Simulation summary

## monoclinic HfO$_2$, Sc–Nb defect pair ($\mathrm{Sc_{Hf}}$–$\mathrm{Nb_{Hf}}$), charge -1, spin 1/2, about C1 symmetry, nucleus: O with 1 Nb at 1.96 Å, 1 Hf at 2.10 Å and 1 Sc at 2.10 Å, 1.96 Å from the atom with the most spin
r²SCAN on HSE06 geometries results
remark: in a test radical the isotropic part was over 25% off the all-electron value
a$_{iso}$(¹⁷O): 0.82 MHz
¹⁷O anisotropic hfi parameter (A∥ − a)/2: -4.36 MHz